First-principles data

When ZnCuPd₂ (C2/m, no. 12) is calculated with AM05, the density of electronic states g(E) within roughly 0.2 eV on either side of the Fermi level is 0.433 states/eV per atom and the Fermi velocity averaged over the Fermi surface is 6.740 10⁵ m/s.

We ran HLE17 on IrBaGe (P4/nmm, no. 129) and found that its density of electronic states g(E) within roughly 0.2 eV on either side of the Fermi level is 0.775 states/eV per atom.

We ran LDA (VWN)+SOC on ordered PtCd₀.₅Zn₀.₅ (P4/mmm, no. 123) and found that its density of electronic states g(E) within roughly 0.2 eV on either side of the Fermi level is 0.227 states/eV per atom and its Fermi velocity averaged over the Fermi surface is 10.48 10⁵ m/s.

When AlIrTa (P-62m, no. 189) is calculated with HSE, the density of electronic states g(E) within roughly 0.2 eV on either side of the Fermi level is 0.288 states/eV per atom.

When Al₃Cu₂W₃ (P3m1, no. 156) is calculated with r²SCAN, the density of electronic states g(E) within roughly 0.2 eV on either side of the Fermi level is 0.559 states/eV per atom.

We ran r²SCAN+SOC on Rh₇Ti (Fm-3m, no. 225) and found that its density of electronic states g(E) within roughly 0.2 eV on either side of the Fermi level is 0.846 states/eV per atom.

When NiCoGe₂ (Pmc2₁, no. 26) is calculated with N12 (remark: doubtful: it relaxed to a cell whose proportions differ from the given one's by over 8%), the density of electronic states g(E) within roughly 0.2 eV on either side of the Fermi level is 0.426 states/eV per atom.

When Y4AgAl3 (Pmmm) is calculated with LDA, the density of electronic states g(E) within roughly 0.2 eV on either side of the Fermi level is 0.644 states/eV per atom.

We ran r²SCAN on CoPd3 (P4/mmm) and found that its density of electronic states g(E) within roughly 0.2 eV on either side of the Fermi level is 0.943 states/eV per atom, its electron spin polarization in an energy window around E_F is -61.73 % and its largest atomic spin magnetic moment is 2.239 μ_B. Measurements on CoPd3 (phase not stated) find an ordered moment of 1.92 μB (for Co, neutron diffraction).

We ran r²SCAN+rVV10 on AgPdPtHf (I-4m2, no. 119) and found that its density of electronic states g(E) within roughly 0.2 eV on either side of the Fermi level is 0.332 states/eV per atom and its Fermi velocity averaged over the Fermi surface is 6.059 10⁵ m/s.

When NbTa₂AsP₂ (Amm2, no. 38) (-2% uniaxial strain parallel to [001]) is calculated with r²SCAN, the density of electronic states g(E) within roughly 0.2 eV on either side of the Fermi level is 0.152 states/eV per atom, the strain energy is 4.690 meV per atom and the applied uniaxial stress (σ > 0 for tension) is -4.480 GPa.

When rock salt gallium telluride is calculated with optPBE-vdW, the density of electronic states g(E) within roughly 0.2 eV on either side of the Fermi level is 0.455 states/eV per atom and the Fermi velocity averaged over the Fermi surface is 10.14 10⁵ m/s.

When Al2Ge (P63/mmc) is calculated with PBEsol+D3, the density of electronic states g(E) within roughly 0.2 eV on either side of the Fermi level is 0.284 states/eV per atom.

We ran r²SCAN on CrWHf₄ (P4/mmm, no. 123) and found that its density of electronic states g(E) within roughly 0.2 eV on either side of the Fermi level is 1.254 states/eV per atom, its electron spin polarization in an energy window around E_F is -0.08 % and its largest atomic spin magnetic moment is 3.149 μ_B.

When Au3Ag2In (P-6m2) is calculated with AM05, the density of electronic states g(E) within roughly 0.2 eV on either side of the Fermi level is 0.276 states/eV per atom.

When inverse perovskite InSc₃N (-3% uniaxial strain parallel to [111]) is calculated with r²SCAN, the density of electronic states g(E) within roughly 0.2 eV on either side of the Fermi level is 0.464 states/eV per atom, the strain energy is 11.15 meV per atom and the applied uniaxial stress (σ > 0 for tension) is -6.860 GPa.